Calculated properties

[r2SCAN] Zr2ZnIn3 intermetallic (Cmmm), (131)-oriented surface (remark: on (131), next to Zr): r²SCAN barrier height ΔE‡ for dissociating adsorbed NH3 = 1.01 eV, r2SCAN saddle-point energy for NH3 dissociation = -0.108 eV
[r2SCAN] PbDy4Te3 (lead dysprosium telluride) (Cmmm), (201)-oriented surface (remark: on (201), N next to Dy, H to Dy and Pb): r²SCAN barrier height ΔE‡ for dissociating adsorbed NH3 = 1.30 eV, NH3 dissociation barrier starting from the gas-phase molecule at the r2SCAN level = 0.21 eV, r2SCAN saddle-point energy for NH3 dissociation = 0.207 eV
[r2SCAN] NiSi2P3(010) slab (Imm2) (remark: on (010), N next to Si, H to P): r²SCAN barrier height ΔE‡ for dissociating adsorbed NH3 = 0.79 eV, DFT-r2SCAN energy of side-by-side NH3 dissociation products = -1.04 eV, r2SCAN saddle-point energy for NH3 dissociation = -0.364 eV
[r2SCAN] lanthanum bismuthide (LaBi) (Fm-3m), (100)-oriented surface (remark: on (100), N next to La, H to Bi and La): r²SCAN barrier height ΔE‡ for dissociating adsorbed NH3 = 1.65 eV, NH3 dissociation barrier starting from the gas-phase molecule at the r2SCAN level = 0.82 eV, DFT-r2SCAN energy of side-by-side NH3 dissociation products = 0.73 eV, r2SCAN saddle-point energy for NH3 dissociation = 0.817 eV
[r2SCAN] BaAuZn2Ge (barium gold zinc germanide) (I4mm), (103)-oriented surface (remark: on the second side of (103), N next to Ba, H to Ba and Ge): r²SCAN barrier height ΔE‡ for dissociating adsorbed NH3 = 1.20 eV, NH3 dissociation barrier starting from the gas-phase molecule at the r2SCAN level = 0.58 eV, r2SCAN saddle-point energy for NH3 dissociation = 0.577 eV
[r2SCAN] Hf2ZrAs (hafnium zirconium arsenide) (Cmcm), (130)-oriented surface (remark: on (130), next to Hf): r²SCAN barrier height ΔE‡ for dissociating adsorbed NH3 = 0.71 eV, r2SCAN saddle-point energy for NH3 dissociation = -0.602 eV
[r2SCAN] Ti5Se4 (I4/m), (110) surface (remark: on (110), next to Ti): r²SCAN barrier height ΔE‡ for dissociating adsorbed NH3 = 1.57 eV, NH3 dissociation barrier starting from the gas-phase molecule at the r2SCAN level = 0.58 eV, DFT-r2SCAN energy of side-by-side NH3 dissociation products = -0.46 eV, r2SCAN saddle-point energy for NH3 dissociation = 0.58 eV
[r2SCAN] La4AuGe3 (lanthanum gold germanide) (Pmm2), (111)-oriented surface (remark: on the La2AuGe side of (111), N next to La, H to Ge and La): r²SCAN barrier height ΔE‡ for dissociating adsorbed NH3 = 0.78 eV, r2SCAN saddle-point energy for NH3 dissociation = -0.058 eV, DFT-r2SCAN energy of side-by-side NH3 dissociation products = -1.25 eV
[r2SCAN] La8Sn5Bi intermetallic (I-4), (310)-oriented surface (remark: on the first side of (310), next to La): r²SCAN barrier height ΔE‡ for dissociating adsorbed NH3 = 0.57 eV, DFT-r2SCAN energy of side-by-side NH3 dissociation products = -2.74 eV, r2SCAN saddle-point energy for NH3 dissociation = -0.49 eV
[r2SCAN] MnFe2Ge3 (manganese iron germanide) (Cmmm), (001)-oriented surface (remark: on the MnFe2Ge side of (001), N next to Mn, H to Fe and Mn): r²SCAN barrier height ΔE‡ for dissociating adsorbed NH3 = 0.97 eV, NH3 dissociation barrier starting from the gas-phase molecule at the r2SCAN level = 0.41 eV, r2SCAN saddle-point energy for NH3 dissociation = 0.41 eV
[r2SCAN] CaNiIn4 intermetallic (Cmcm), (112)-oriented surface (remark: on (112), N next to Ca and Ni, H to Ni): r²SCAN barrier height ΔE‡ for dissociating adsorbed NH3 = 0.90 eV, NH3 dissociation barrier starting from the gas-phase molecule at the r2SCAN level = 0.00 eV, r2SCAN saddle-point energy for NH3 dissociation = 0 eV
[r2SCAN] Ta3SiC(130) slab (Cmcm) (remark: on (130), next to Ta): r²SCAN barrier height ΔE‡ for dissociating adsorbed NH3 = 1.05 eV, DFT-r2SCAN energy of side-by-side NH3 dissociation products = -1.31 eV, r2SCAN saddle-point energy for NH3 dissociation = -0.102 eV
[r2SCAN] Ba6Ga2O (barium gallium oxide) (P2_1/c), (10-4)-oriented surface (remark: on (10−4), next to Ba): r²SCAN barrier height ΔE‡ for dissociating adsorbed NH3 = 0.63 eV, NH3 dissociation barrier starting from the gas-phase molecule at the r2SCAN level = 0.02 eV, r2SCAN saddle-point energy for NH3 dissociation = 0.021 eV
[r2SCAN] SmCu2Ge2 (I4/mmm), (103) surface (remark: on (103), N next to Sm, H to Ge and Sm): r²SCAN barrier height ΔE‡ for dissociating adsorbed NH3 = 1.46 eV, NH3 dissociation barrier starting from the gas-phase molecule at the r2SCAN level = 0.49 eV, r2SCAN saddle-point energy for NH3 dissociation = 0.487 eV
[r2SCAN] Hf3Cu4Ge2 (hafnium copper germanide) (P-62m), (11-21)-oriented surface (remark: on the Cu side of (11−21), N next to Hf, H to Cu and Hf): r²SCAN barrier height ΔE‡ for dissociating adsorbed NH3 = 0.75 eV, DFT-r2SCAN energy of side-by-side NH3 dissociation products = -2.98 eV, r2SCAN saddle-point energy for NH3 dissociation = -0.735 eV
[r2SCAN] C15 HfNi2 (Fd-3m), (100) surface (remark: on (100), N next to Hf, H to Hf and Ni): r²SCAN barrier height ΔE‡ for dissociating adsorbed NH3 = 0.65 eV, DFT-r2SCAN energy of side-by-side NH3 dissociation products = -2.08 eV, r2SCAN saddle-point energy for NH3 dissociation = -0.677 eV
[r2SCAN] ordered Hf0.5Zr0.5AgGa(11-20) slab (P-6m2) (remark: on (11−20), next to Hf): r²SCAN barrier height ΔE‡ for dissociating adsorbed NH3 = 0.79 eV, r2SCAN saddle-point energy for NH3 dissociation = -0.478 eV
[r2SCAN] La9Bi5O5 (P4/n), (001) surface (remark: on (001), next to La): r²SCAN barrier height ΔE‡ for dissociating adsorbed NH3 = 1.36 eV, NH3 dissociation barrier starting from the gas-phase molecule at the r2SCAN level = 0.62 eV, DFT-r2SCAN energy of side-by-side NH3 dissociation products = -1.36 eV, r2SCAN saddle-point energy for NH3 dissociation = 0.624 eV
[r2SCAN] lanthanum monogermanide (LaGe) (Cmcm), (021)-oriented surface (remark: on (021), N next to La, H to Ge and La): r²SCAN barrier height ΔE‡ for dissociating adsorbed NH3 = 0.72 eV, DFT-r2SCAN energy of side-by-side NH3 dissociation products = -0.89 eV, r2SCAN saddle-point energy for NH3 dissociation = -0.064 eV
[r2SCAN] NaBa3O (P63/mmc), (21-30) surface (remark: on (21−30), next to Ba): r²SCAN barrier height ΔE‡ for dissociating adsorbed NH3 = 0.82 eV, NH3 dissociation barrier starting from the gas-phase molecule at the r2SCAN level = 0.12 eV, r2SCAN saddle-point energy for NH3 dissociation = 0.116 eV
[r2SCAN] SrGaAs (strontium gallium arsenide) (Pnma), (210)-oriented surface (remark: on (210), N next to Ga and Sr, H to As and Sr): r²SCAN barrier height ΔE‡ for dissociating adsorbed NH3 = 1.13 eV, NH3 dissociation barrier starting from the gas-phase molecule at the r2SCAN level = 0.32 eV, r2SCAN saddle-point energy for NH3 dissociation = 0.325 eV
[r2SCAN] Sr4Ga3Ge (Pmm2), (001) surface (remark: on the second side of (001), N next to Sr, H to Ga and Sr): r²SCAN barrier height ΔE‡ for dissociating adsorbed NH3 = 0.79 eV, NH3 dissociation barrier starting from the gas-phase molecule at the r2SCAN level = 0.13 eV, DFT-r2SCAN energy of side-by-side NH3 dissociation products = -1.11 eV, r2SCAN saddle-point energy for NH3 dissociation = 0.129 eV
[r2SCAN] rock-salt lanthanum arsenide(100) slab (Fm-3m) (remark: on (100), N next to La, H to As and La): r²SCAN barrier height ΔE‡ for dissociating adsorbed NH3 = 1.35 eV, NH3 dissociation barrier starting from the gas-phase molecule at the r2SCAN level = 0.63 eV, DFT-r2SCAN energy of side-by-side NH3 dissociation products = 0.61 eV, r2SCAN saddle-point energy for NH3 dissociation = 0.634 eV
[r2SCAN] Zr2Co2Ga intermetallic (Immm), (001)-oriented surface (remark: on (001), N next to Zr, H to Co and Zr): r²SCAN barrier height ΔE‡ for dissociating adsorbed NH3 = 0.67 eV, DFT-r2SCAN energy of side-by-side NH3 dissociation products = -2.29 eV, r2SCAN saddle-point energy for NH3 dissociation = -0.407 eV
[r2SCAN] Sc2Ge3 (scandium germanide) (Immm), (011)-oriented surface (remark: on (011), N next to Sc, H to Ge and Sc): r²SCAN barrier height ΔE‡ for dissociating adsorbed NH3 = 1.04 eV, NH3 dissociation barrier starting from the gas-phase molecule at the r2SCAN level = 0.01 eV, DFT-r2SCAN energy of side-by-side NH3 dissociation products = -0.82 eV, r2SCAN saddle-point energy for NH3 dissociation = 0.008 eV
[r2SCAN] TiNb4C4 (I4/m), (001) surface (remark: on (001), next to Nb): r²SCAN barrier height ΔE‡ for dissociating adsorbed NH3 = 1.11 eV, NH3 dissociation barrier starting from the gas-phase molecule at the r2SCAN level = 0.15 eV, r2SCAN saddle-point energy for NH3 dissociation = 0.148 eV
[r2SCAN] Y2HfCu4Ge4 (Immm), (011) surface (remark: on (011), N next to Y, H to Ge and Y): r²SCAN barrier height ΔE‡ for dissociating adsorbed NH3 = 1.08 eV, DFT-r2SCAN energy of side-by-side NH3 dissociation products = -0.86 eV, r2SCAN saddle-point energy for NH3 dissociation = -0.013 eV
[r2SCAN] ThZrBi intermetallic (I4/mmm), (001)-oriented surface (remark: on (001), next to Th): r²SCAN barrier height ΔE‡ for dissociating adsorbed NH3 = 0.84 eV, NH3 dissociation barrier starting from the gas-phase molecule at the r2SCAN level = 0.15 eV, DFT-r2SCAN energy of side-by-side NH3 dissociation products = -1.94 eV, r2SCAN saddle-point energy for NH3 dissociation = 0.155 eV
[r2SCAN] Ti4NbN4 (I4/m), (001) surface (remark: on (001), next to Ti): r²SCAN barrier height ΔE‡ for dissociating adsorbed NH3 = 1.04 eV, NH3 dissociation barrier starting from the gas-phase molecule at the r2SCAN level = 0.18 eV, r2SCAN saddle-point energy for NH3 dissociation = 0.184 eV
[r2SCAN] CaCo2Si3 (I4/mmm), (001) surface (remark: on the first side of (001), N next to Ca and Co, H to Co): r²SCAN barrier height ΔE‡ for dissociating adsorbed NH3 = 0.60 eV, r2SCAN saddle-point energy for NH3 dissociation = -0.18 eV, DFT-r2SCAN energy of side-by-side NH3 dissociation products = -2.15 eV
[r2SCAN] α-ThSi2-type lanthanum digermanide(105) slab (remark: on (105), N next to La, H to Ge and La): r²SCAN barrier height ΔE‡ for dissociating adsorbed NH3 = 1.39 eV, NH3 dissociation barrier starting from the gas-phase molecule at the r2SCAN level = 0.46 eV, DFT-r2SCAN energy of side-by-side NH3 dissociation products = -0.44 eV, r2SCAN saddle-point energy for NH3 dissociation = 0.458 eV
[r2SCAN] Ni2TiSn intermetallic (Fm-3m), (110)-oriented surface (remark: on (110), N next to Ti, H to Ni and Ti): r²SCAN barrier height ΔE‡ for dissociating adsorbed NH3 = 0.84 eV, r2SCAN saddle-point energy for NH3 dissociation = -0.432 eV